Simulation summary

ScInTe2 (R-3m) by PET-MAD-S 1.6 (machine-learned potential) → modulus of rigidity (Hill average) 24.75 GPa, Young's modulus E in the Hill approximation 60.09 GPa, elastic tensor component C$_{11}$ 67.40 GPa, elastic tensor component C$_{12}$ 15.83 GPa, elastic tensor component C$_{13}$ 22.69 GPa, elastic tensor component C$_{33}$ 57.70 GPa
In$_3$AlGa$_2$P$_6$ (No. 8) by GFN1-xTB (tight binding) → modulus of rigidity (Hill average) 32.02 GPa, Young's modulus E in the Hill approximation 83.63 GPa, highest zone-center phonon frequency of the computed cell 375.2 cm-1, formation energy referenced to the Cm phases of InGaP$_2$ and InAlP$_2$ -13.82 meV atom⁻¹, polycrystalline Poisson's ratio ν (Hill average) 0.306, empirically estimated Vickers hardness 4.835 GPa
Cu$_7$Al$_6$ (No. 166) by PET-OMat-S (machine-learned potential) → modulus of rigidity (Hill average) 29.42 GPa, Young's modulus E in the Hill approximation 81.27 GPa, elastic tensor component C$_{11}$ 164.1 GPa, elastic tensor component C$_{12}$ 91.17 GPa, elastic tensor component C$_{13}$ 73.85 GPa, elastic tensor component C$_{33}$ 223.2 GPa
Co$_2$Al (No. 65) by PET-OMat-S (machine-learned potential) → modulus of rigidity (Hill average) 77.53 GPa, Young's modulus E in the Hill approximation 201.9 GPa, polycrystalline Poisson's ratio ν (Hill average) 0.302, longitudinal wave velocity of the polycrystalline aggregate 6.244 km/s, isotropic aggregate V$_S$ 3.326 km/s, Debye temperature derived from elastic moduli 491.0 K
Fe$_3$Pt$_2$Ni (No. 123) by PET-OMat-S (machine-learned potential) → modulus of rigidity (Hill average) 85.60 GPa, Young's modulus E in the Hill approximation 201.1 GPa, elastic tensor component C$_{11}$ 238.2 GPa, elastic tensor component C$_{12}$ -26.81 GPa, elastic tensor component C$_{13}$ 76.30 GPa, elastic tensor component C$_{33}$ 221.3 GPa
Hf$_5$ScMn$_2$Ru$_4$ (No. 139) by MACE-MPA-0 (machine-learned potential) → modulus of rigidity (Hill average) 91.42 GPa, Young's modulus E in the Hill approximation 230.5 GPa, highest zone-center phonon frequency of the computed cell 263.0 cm-1, formation energy referenced to the P4/mmm phases of Sc$_3$MnRu$_2$ and Hf$_3$MnRu$_2$ -15.59 meV atom⁻¹, polycrystalline Poisson's ratio ν (Hill average) 0.261, longitudinal wave velocity of the polycrystalline aggregate 4.829 km/s
In$_2$Al$_3$P$_3$S$_3$ (No. 25) by PET-MAD-S 1.6 (machine-learned potential) → modulus of rigidity (Hill average) 26.08 GPa, Young's modulus E in the Hill approximation 66.40 GPa, highest zone-center phonon frequency of the computed cell 457.7 cm-1, polycrystalline Poisson's ratio ν (Hill average) 0.273, longitudinal wave velocity of the polycrystalline aggregate 5.076 km/s, isotropic aggregate V$_S$ 2.837 km/s
CuAgBiO$_4$ (No. 2) by SevenNet-0 (machine-learned potential) → modulus of rigidity (Hill average) 34.66 GPa, Young's modulus E in the Hill approximation 94.20 GPa, highest zone-center phonon frequency of the computed cell 512.6 cm-1, formation energy referenced to the I41/a phases of Cu$_2$BiO$_4$ and Ag$_2$BiO$_4$ 19.98 meV atom⁻¹, polycrystalline Poisson's ratio ν (Hill average) 0.359, longitudinal wave velocity of the polycrystalline aggregate 4.366 km/s
OsRh$_4$ (No. 12) by SevenNet-0 (machine-learned potential) → modulus of rigidity (Hill average) 59.77 GPa, Young's modulus E in the Hill approximation 166.6 GPa, elastic tensor component C$_{11}$ 369.2 GPa, elastic tensor component C$_{12}$ 227.7 GPa, elastic tensor component C$_{13}$ 205.2 GPa, elastic tensor component C$_{33}$ 345.7 GPa
YZr$_3$Al$_8$ (No. 156) by MACE-MPA-0 (machine-learned potential) → modulus of rigidity (Hill average) 74.03 GPa, Young's modulus E in the Hill approximation 183.2 GPa, elastic tensor component C$_{11}$ 224.2 GPa, elastic tensor component C$_{12}$ 67.07 GPa, elastic tensor component C$_{13}$ 65.54 GPa, elastic tensor component C$_{33}$ 201.5 GPa
CoPt$_2$Cu$_2$ (No. 166) by MACE-MPA-0 (machine-learned potential) → modulus of rigidity (Hill average) 81.34 GPa, Young's modulus E in the Hill approximation 214.9 GPa, elastic tensor component C$_{11}$ 339.7 GPa, elastic tensor component C$_{12}$ 152.4 GPa, elastic tensor component C$_{13}$ 126.3 GPa, elastic tensor component C$_{33}$ 318.0 GPa
Mn$_3$Co$_5$Ni$_2$ (No. 99) by PET-OMat-S (machine-learned potential) (remark: not the ground state) → modulus of rigidity (Hill average) 94.96 GPa, Young's modulus E in the Hill approximation 217.3 GPa, elastic tensor component C$_{11}$ 236.5 GPa, elastic tensor component C$_{12}$ -29.84 GPa, elastic tensor component C$_{13}$ 79.35 GPa, elastic tensor component C$_{33}$ 206.3 GPa
ZnCdGe$_2$P$_2$As$_2$ (No. 5) by GGA-PBEsol → modulus of rigidity (Hill average) 38.18 GPa, Young's modulus E in the Hill approximation 97.26 GPa, highest zone-center phonon frequency of the computed cell 358.7 cm-1, formation energy referenced to the C2 phases of CdGePAs and ZnGePAs 8.323 meV atom⁻¹, polycrystalline Poisson's ratio ν (Hill average) 0.274, longitudinal wave velocity of the polycrystalline aggregate 4.958 km/s
Zr$_3$Ti$_3$FeSe$_2$ (No. 157) by PET-OMat-S (machine-learned potential) → modulus of rigidity (Hill average) 59.40 GPa, Young's modulus E in the Hill approximation 152.9 GPa, elastic tensor component C$_{11}$ 196.3 GPa, elastic tensor component C$_{12}$ 85.43 GPa, elastic tensor component C$_{13}$ 80.63 GPa, elastic tensor component C$_{33}$ 192.0 GPa
ScRh2Si (I4/mmm) by PET-OMAD-S (machine-learned potential) → modulus of rigidity (Hill average) 70.23 GPa, Young's modulus E in the Hill approximation 187.9 GPa, elastic tensor component C$_{11}$ 254.4 GPa, elastic tensor component C$_{12}$ 172.4 GPa, elastic tensor component C$_{13}$ 158.8 GPa, elastic tensor component C$_{33}$ 249.6 GPa
Mg$_2$HfGeO$_6$ (No. 146) by SevenNet-0 (machine-learned potential) → modulus of rigidity (Hill average) 72.61 GPa, Young's modulus E in the Hill approximation 187.0 GPa, highest zone-center phonon frequency of the computed cell 667.6 cm-1, formation energy referenced to the R$\bar{3}$ phases of MgGeO$_3$ and MgHfO$_3$ 25.50 meV atom⁻¹, polycrystalline Poisson's ratio ν (Hill average) 0.287, longitudinal wave velocity of the polycrystalline aggregate 6.357 km/s
WGaSe$_4$ (No. 12) by PET-OMat-S+D3(BJ) (machine-learned potential) → modulus of rigidity (Hill average) 24.70 GPa, Young's modulus E in the Hill approximation 65.36 GPa, highest zone-center phonon frequency of the computed cell 279.6 cm-1, polycrystalline Poisson's ratio ν (Hill average) 0.323, longitudinal wave velocity of the polycrystalline aggregate 3.567 km/s, isotropic aggregate V$_S$ 1.823 km/s
CaOF (No. 12) by SevenNet-0 (machine-learned potential) → modulus of rigidity (Hill average) 34.81 GPa, Young's modulus E in the Hill approximation 89.16 GPa, polycrystalline Poisson's ratio ν (Hill average) 0.281
CaPt$_2$In (No. 194) by SevenNet-0 (machine-learned potential) → modulus of rigidity (Hill average) 20.98 GPa, Young's modulus E in the Hill approximation 58.19 GPa, elastic tensor component C$_{11}$ 131.2 GPa, elastic tensor component C$_{12}$ 95.66 GPa, elastic tensor component C$_{13}$ 62.79 GPa, elastic tensor component C$_{33}$ 95.65 GPa
Ba$_3$Sc$_4$O$_9$ (No. 166) by SevenNet-l3i5 (machine-learned potential) → modulus of rigidity (Hill average) 60.15 GPa, Young's modulus E in the Hill approximation 154.3 GPa, elastic tensor component C$_{11}$ 226.5 GPa, elastic tensor component C$_{12}$ 76.56 GPa, elastic tensor component C$_{13}$ 52.88 GPa, elastic tensor component C$_{33}$ 246.9 GPa
Ag2GeTe3 (Cmc21) by PET-OMat-S (machine-learned potential) → modulus of rigidity (Hill average) 11.68 GPa, Young's modulus E in the Hill approximation 31.85 GPa, polycrystalline Poisson's ratio ν (Hill average) 0.364, longitudinal wave velocity of the polycrystalline aggregate 3.080 km/s, isotropic aggregate V$_S$ 1.425 km/s, Debye temperature derived from elastic moduli 150.1 K
Al$_2$Ga$_2$Se$_3$S$_2$ (No. 8) by MACE-MPA-0 (machine-learned potential) → modulus of rigidity (Hill average) 16.25 GPa, Young's modulus E in the Hill approximation 43.42 GPa, highest zone-center phonon frequency of the computed cell 315.4 cm-1, formation energy referenced to the C2/m phases of Al$_4$Se$_3$S$_2$ and Ga$_4$Se$_3$S$_2$ -32.56 meV atom⁻¹, polycrystalline Poisson's ratio ν (Hill average) 0.336, longitudinal wave velocity of the polycrystalline aggregate 3.932 km/s
In$_2$SnS (No. 122) by GGA-PBEsol → modulus of rigidity (Hill average) 16.08 GPa, Young's modulus E in the Hill approximation 42.83 GPa, elastic tensor component C$_{11}$ 53.24 GPa, elastic tensor component C$_{12}$ 37.36 GPa, elastic tensor component C$_{13}$ 35.50 GPa, elastic tensor component C$_{33}$ 58.77 GPa
K$_2$LaReN$_4$ (No. 82) by PET-OMat-S (machine-learned potential) (remark: doubtful: it relaxed to a cell whose proportions differ from the given one's by over 8%) → modulus of rigidity (Hill average) 13.71 GPa, Young's modulus E in the Hill approximation 37.02 GPa, elastic tensor component C$_{11}$ 75.39 GPa, elastic tensor component C$_{12}$ 22.18 GPa, elastic tensor component C$_{13}$ 36.65 GPa, elastic tensor component C$_{33}$ 40.88 GPa